Calculated properties

S at the Σ7 symmetric tilt grain boundary of bcc Mo with boundary plane (321) and tilt axis [-111], one solute per 0.93 nm² of boundary area by PBEsol (remark: only its sign in r2SCAN was checked against measurements) -> Rice-Wang change in the work of separation per solute atom (negative if embrittling) (solute at its most stable site on either fracture surface) -1.76 eV
Au at the Σ5 (210)[001] symmetric tilt grain boundary in fcc Cu, one solute atom per 0.86 nm² by RPBE (remark: only its sign in r2SCAN was checked against measurements) -> Rice-Wang change in the work of separation per solute atom (negative if embrittling) (solute left where the cleavage finds it) -0.08 eV